Relaxed structures from a DFT study of these cases, among others:
- an antiparallel bilayer of GaSe-type AlS on HfS2 in AbC AccA stacking; sites lettered from the bottom, anions in capitals, strained to a common lattice
- an antiparallel bilayer of GaSe-type AlS on HfS2 in AbC BaaB stacking; sites lettered from the bottom, anions in capitals, strained to a common lattice
- an antiparallel bilayer of GaSe-type AlS on HfS2 midway between AbC AccA and AbC BaaB stacking; sites lettered from the bottom, anions in capitals, strained to a common lattice
- an antiparallel bilayer of GaSe-type AlS on HfS2 in AbC CbbC stacking; sites lettered from the bottom, anions in capitals, strained to a common lattice
- an antiparallel bilayer of GaSe-type AlS on HfS2 sliding from AbC AccA to AbC BaaB stacking; sites lettered from the bottom, anions in capitals, strained to a common lattice
- an antiparallel bilayer of GaSe-type AlS on HfS2 with its upper layer shifted 1/6 of the cell's long diagonal from AbC CbbC stacking; sites lettered from the bottom, anions in capitals, strained to a common lattice
- an antiparallel bilayer of GaSe-type AlS on HfS2 with its upper layer shifted 5/12 of the cell's long diagonal from AbC CbbC stacking; sites lettered from the bottom, anions in capitals, strained to a common lattice
- an antiparallel bilayer of GaSe-type AlS on HfS2 with its upper layer shifted 7/12 of the cell's long diagonal from AbC CbbC stacking; sites lettered from the bottom, anions in capitals, strained to a common lattice

They can include metastable forms, forms that only their symmetry keeps from distorting, and reference structures, such as a clean host or a free molecule. Many lattices were held, and may come from another functional.

A free-standing sheet (2 Al, 1 Hf and 4 S atoms), relaxed in r2SCAN+rVV10:
7
Lattice="3.1092 -1.7951 0 3.1092 1.7951 0 0 0 25" pbc="T T F"
S 0 0 6.864
Hf 2.073 0 8.319
S 4.146 0 9.774
S 4.146 0 13.464
Al 2.073 0 14.496
Al 2.073 0 17.083
S 4.146 0 18.117

A free-standing sheet (2 Al, 1 Hf and 4 S atoms), relaxed in r2SCAN+rVV10 with the layers' lateral shift held:
7
Lattice="3.1092 -1.7951 0 3.1092 1.7951 0 0 0 25" pbc="T T F"
S 0.001 0 6.98
Hf 2.074 0 8.436
S 4.143 0 9.89
S 5.196 0 13.357
Al 3.12 0 14.39
Al 3.097 0 16.977
S 5.169 0 18.011

A free-standing sheet (2 Al, 1 Hf and 4 S atoms), relaxed in r2SCAN+rVV10:
7
Lattice="3.1092 -1.7951 0 3.1092 1.7951 0 0 0 25" pbc="T T F"
S 0 0 7.134
Hf 2.073 0 8.588
S 4.146 0 10.043
S 0 0 13.179
Al 4.146 0 14.211
Al 4.146 0 16.798
S 0 0 17.831

A free-standing sheet (2 Al, 1 Hf and 4 S atoms), relaxed in r2SCAN+rVV10 with the layers' lateral shift held:
7
Lattice="3.1092 -1.7951 0 3.1092 1.7951 0 0 0 25" pbc="T T F"
S -0.001 0 7.106
Hf 2.072 0 8.561
S 4.147 0 10.016
S 0.511 0 13.217
Al 4.658 0 14.249
Al 4.67 0 16.836
S 0.525 0 17.87

A free-standing sheet (2 Al, 1 Hf and 4 S atoms), relaxed in r2SCAN+rVV10 with the layers' lateral shift held:
7
Lattice="3.1092 -1.7951 0 3.1092 1.7951 0 0 0 25" pbc="T T F"
S 0 0 7.084
Hf 2.073 0 8.539
S 4.146 0 9.994
S 1.034 0 13.239
Al 5.18 0 14.271
Al 5.184 0 16.857
S 1.039 0 17.891

A free-standing sheet (2 Al, 1 Hf and 4 S atoms), relaxed in r2SCAN+rVV10 with the layers' lateral shift held:
7
Lattice="3.1092 -1.7951 0 3.1092 1.7951 0 0 0 25" pbc="T T F"
S 0 0 7.088
Hf 2.073 0 8.542
S 4.145 0 9.997
S 1.558 0 13.231
Al 5.702 0 14.263
Al 5.698 0 16.85
S 1.552 0 17.883

A free-standing sheet (2 Al, 1 Hf and 4 S atoms), relaxed in r2SCAN+rVV10:
7
Lattice="3.1092 -1.7951 0 3.1092 1.7951 0 0 0 25" pbc="T T F"
S 0 0 7.091
Hf 2.073 0 8.546
S 4.146 0 10.001
S 2.073 0 13.21
Al 0 0 14.243
Al 0 0 16.83
S 2.073 0 17.864

A free-standing sheet (2 Al, 1 Hf and 4 S atoms), relaxed in r2SCAN+rVV10 with the layers' lateral shift held:
7
Lattice="3.1092 -1.7951 0 3.1092 1.7951 0 0 0 25" pbc="T T F"
S 6.217 0 6.972
Hf 2.071 0 8.427
S 4.148 0 9.882
S 3.097 0 13.364
Al 1.028 0 14.396
Al 1.047 0 16.984
S 3.12 0 18.017

A free-standing sheet (2 Al, 1 Hf and 4 S atoms), relaxed in rev-vdW-DF2:
7
Lattice="3.1094 -1.7952 0 3.1094 1.7952 0 0 0 25" pbc="T T F"
S 0 0 6.884
Hf 2.073 0 8.35
S 4.146 0 9.817
S 4.146 0 13.408
Al 2.073 0 14.465
Al 2.073 0 17.054
S 4.146 0 18.111

A free-standing sheet (2 Al, 1 Hf and 4 S atoms), relaxed in rev-vdW-DF2 with the layers' lateral shift held:
7
Lattice="3.1094 -1.7952 0 3.1094 1.7952 0 0 0 25" pbc="T T F"
S 0.001 0 7.002
Hf 2.075 0 8.468
S 4.143 0 9.935
S 5.198 0 13.3
Al 3.122 0 14.357
Al 3.096 0 16.946
S 5.168 0 18.003

A free-standing sheet (2 Al, 1 Hf and 4 S atoms), relaxed in rev-vdW-DF2:
7
Lattice="3.1094 -1.7952 0 3.1094 1.7952 0 0 0 25" pbc="T T F"
S 0 0 7.141
Hf 2.073 0 8.608
S 4.146 0 10.075
S 0 0 13.131
Al 4.146 0 14.188
Al 4.146 0 16.777
S 0 0 17.835

A free-standing sheet (2 Al, 1 Hf and 4 S atoms), relaxed in rev-vdW-DF2 with the layers' lateral shift held:
7
Lattice="3.1094 -1.7952 0 3.1094 1.7952 0 0 0 25" pbc="T T F"
S 6.218 0 7.117
Hf 2.072 0 8.584
S 4.147 0 10.051
S 0.509 0 13.166
Al 4.657 0 14.223
Al 4.672 0 16.812
S 0.527 0 17.87

A free-standing sheet (2 Al, 1 Hf and 4 S atoms), relaxed in rev-vdW-DF2 with the layers' lateral shift held:
7
Lattice="3.1094 -1.7952 0 3.1094 1.7952 0 0 0 25" pbc="T T F"
S 0 0 7.085
Hf 2.073 0 8.551
S 4.146 0 10.019
S 1.033 0 13.196
Al 5.179 0 14.253
Al 5.186 0 16.842
S 1.04 0 17.899

A free-standing sheet (2 Al, 1 Hf and 4 S atoms), relaxed in rev-vdW-DF2 with the layers' lateral shift held:
7
Lattice="3.1094 -1.7952 0 3.1094 1.7952 0 0 0 25" pbc="T T F"
S 0 0 7.092
Hf 2.074 0 8.558
S 4.145 0 10.026
S 1.558 0 13.185
Al 5.703 0 14.242
Al 5.698 0 16.831
S 1.552 0 17.889

A free-standing sheet (2 Al, 1 Hf and 4 S atoms), relaxed in rev-vdW-DF2:
7
Lattice="3.1094 -1.7952 0 3.1094 1.7952 0 0 0 25" pbc="T T F"
S 0 0 7.104
Hf 2.073 0 8.57
S 4.146 0 10.038
S 2.073 0 13.159
Al 0 0 14.217
Al 0 0 16.806
S 2.073 0 17.863

A free-standing sheet (2 Al, 1 Hf and 4 S atoms), relaxed in rev-vdW-DF2 with the layers' lateral shift held:
7
Lattice="3.1094 -1.7952 0 3.1094 1.7952 0 0 0 25" pbc="T T F"
S -0.001 0 6.992
Hf 2.071 0 8.459
S 4.148 0 9.925
S 3.097 0 13.307
Al 1.027 0 14.364
Al 1.048 0 16.953
S 3.121 0 18.011

A free-standing sheet (2 Al, 1 Hf and 4 S atoms), relaxed in optB86b-vdW:
7
Lattice="3.1054 -1.7929 0 3.1054 1.7929 0 0 0 25" pbc="T T F"
S 0 0 6.878
Hf 2.07 0 8.347
S 4.14 0 9.815
S 4.14 0 13.407
Al 2.07 0 14.468
Al 2.07 0 17.056
S 4.14 0 18.117

A free-standing sheet (2 Al, 1 Hf and 4 S atoms), relaxed in optB86b-vdW with the layers' lateral shift held:
7
Lattice="3.1054 -1.7929 0 3.1054 1.7929 0 0 0 25" pbc="T T F"
S 0.001 0 6.995
Hf 2.072 0 8.463
S 4.138 0 9.932
S 5.192 0 13.3
Al 3.118 0 14.361
Al 3.091 0 16.949
S 5.161 0 18.01

A free-standing sheet (2 Al, 1 Hf and 4 S atoms), relaxed in optB86b-vdW:
7
Lattice="3.1054 -1.7929 0 3.1054 1.7929 0 0 0 25" pbc="T T F"
S 0 0 7.132
Hf 2.07 0 8.6
S 4.14 0 10.07
S 0 0 13.134
Al 4.14 0 14.194
Al 4.14 0 16.783
S 0 0 17.843

A free-standing sheet (2 Al, 1 Hf and 4 S atoms), relaxed in optB86b-vdW with the layers' lateral shift held:
7
Lattice="3.1054 -1.7929 0 3.1054 1.7929 0 0 0 25" pbc="T T F"
S 6.21 0 7.108
Hf 2.07 0 8.576
S 4.142 0 10.046
S 0.509 0 13.169
Al 4.651 0 14.229
Al 4.666 0 16.818
S 0.526 0 17.879

A free-standing sheet (2 Al, 1 Hf and 4 S atoms), relaxed in optB86b-vdW with the layers' lateral shift held:
7
Lattice="3.1054 -1.7929 0 3.1054 1.7929 0 0 0 25" pbc="T T F"
S 0 0 7.076
Hf 2.07 0 8.544
S 4.141 0 10.014
S 1.032 0 13.198
Al 5.173 0 14.258
Al 5.179 0 16.847
S 1.038 0 17.908

A free-standing sheet (2 Al, 1 Hf and 4 S atoms), relaxed in optB86b-vdW with the layers' lateral shift held:
7
Lattice="3.1054 -1.7929 0 3.1054 1.7929 0 0 0 25" pbc="T T F"
S 0 0 7.083
Hf 2.071 0 8.551
S 4.14 0 10.02
S 1.556 0 13.187
Al 5.695 0 14.248
Al 5.69 0 16.837
S 1.55 0 17.897

A free-standing sheet (2 Al, 1 Hf and 4 S atoms), relaxed in optB86b-vdW:
7
Lattice="3.1054 -1.7929 0 3.1054 1.7929 0 0 0 25" pbc="T T F"
S 0 0 7.094
Hf 2.07 0 8.562
S 4.14 0 10.032
S 2.07 0 13.162
Al 0 0 14.222
Al 0 0 16.811
S 2.07 0 17.872

A free-standing sheet (2 Al, 1 Hf and 4 S atoms), relaxed in optB86b-vdW with the layers' lateral shift held:
7
Lattice="3.1054 -1.7929 0 3.1054 1.7929 0 0 0 25" pbc="T T F"
S 6.21 0 6.985
Hf 2.068 0 8.454
S 4.143 0 9.922
S 3.092 0 13.307
Al 1.025 0 14.368
Al 1.047 0 16.957
S 3.117 0 18.017

A free-standing sheet (2 Al, 1 Hf and 4 S atoms), relaxed in LDA:
7
Lattice="3.0636 -1.7688 0 3.0636 1.7688 0 0 0 25" pbc="T T F"
S 0 0 6.943
Hf 2.042 0 8.399
S 4.085 0 9.856
S 4.085 0 13.37
Al 2.042 0 14.43
Al 2.042 0 17.003
S 4.085 0 18.063

A free-standing sheet (2 Al, 1 Hf and 4 S atoms), relaxed in LDA with the layers' lateral shift held:
7
Lattice="3.0636 -1.7688 0 3.0636 1.7688 0 0 0 25" pbc="T T F"
S 0 0 7.07
Hf 2.044 0 8.526
S 4.083 0 9.983
S 5.119 0 13.256
Al 3.074 0 14.317
Al 3.052 0 16.889
S 5.094 0 17.949

A free-standing sheet (2 Al, 1 Hf and 4 S atoms), relaxed in LDA:
7
Lattice="3.0636 -1.7688 0 3.0636 1.7688 0 0 0 25" pbc="T T F"
S 0 0 7.234
Hf 2.042 0 8.69
S 4.085 0 10.149
S 0 0 13.07
Al 4.085 0 14.131
Al 4.085 0 16.704
S 0 0 17.764

A free-standing sheet (2 Al, 1 Hf and 4 S atoms), relaxed in LDA with the layers' lateral shift held:
7
Lattice="3.0636 -1.7688 0 3.0636 1.7688 0 0 0 25" pbc="T T F"
S -0.001 0 7.204
Hf 2.042 0 8.659
S 4.086 0 10.118
S 0.501 0 13.11
Al 4.587 0 14.17
Al 4.604 0 16.743
S 0.52 0 17.803

A free-standing sheet (2 Al, 1 Hf and 4 S atoms), relaxed in LDA with the layers' lateral shift held:
7
Lattice="3.0636 -1.7688 0 3.0636 1.7688 0 0 0 25" pbc="T T F"
S 0 0 7.161
Hf 2.042 0 8.616
S 4.085 0 10.075
S 1.016 0 13.147
Al 5.101 0 14.208
Al 5.111 0 16.781
S 1.026 0 17.841

A free-standing sheet (2 Al, 1 Hf and 4 S atoms), relaxed in LDA with the layers' lateral shift held:
7
Lattice="3.0636 -1.7688 0 3.0636 1.7688 0 0 0 25" pbc="T T F"
S 0 0 7.163
Hf 2.043 0 8.618
S 4.084 0 10.077
S 1.533 0 13.14
Al 5.617 0 14.201
Al 5.615 0 16.774
S 1.531 0 17.834

A free-standing sheet (2 Al, 1 Hf and 4 S atoms), relaxed in LDA:
7
Lattice="3.0636 -1.7688 0 3.0636 1.7688 0 0 0 25" pbc="T T F"
S 0 0 7.176
Hf 2.042 0 8.631
S 4.085 0 10.09
S 2.042 0 13.114
Al 0 0 14.175
Al 0 0 16.748
S 2.042 0 17.808

A free-standing sheet (2 Al, 1 Hf and 4 S atoms), relaxed in LDA with the layers' lateral shift held:
7
Lattice="3.0636 -1.7688 0 3.0636 1.7688 0 0 0 25" pbc="T T F"
S 0 0 7.052
Hf 2.042 0 8.508
S 4.086 0 9.965
S 3.055 0 13.27
Al 1.014 0 14.33
Al 1.029 0 16.903
S 3.072 0 17.963

A free-standing sheet (2 Al, 1 Hf and 4 S atoms), relaxed in r2SCAN+rVV10 with the layers' lateral shift held:
7
Lattice="3.1092 -1.7951 0 3.1092 1.7951 0 0 0 25" pbc="T T F"
S 3.109 1.794 7.035
Hf 2.073 -0.001 8.49
S 4.146 0.003 9.945
S 1.035 0.435 13.296
Al 5.18 0.438 14.329
Al 5.184 0.461 16.916
S 1.038 0.461 17.95
